Simulation summary

1. TiY₂N₂ (P1, #1): r2SCAN ΔEf -1.55 eV/atom
2. γ′-PtFe₃N (310): r2SCAN surface energy σ 1.91 J/m2
3. CrAlCu₂O₄ (P3̄m1, #164): r2SCAN+U G-modulus 68 GPa, tensile modulus 181 GPa
4. OsZrB₄ (Pbam, #55): r2SCAN incompressibility 283 GPa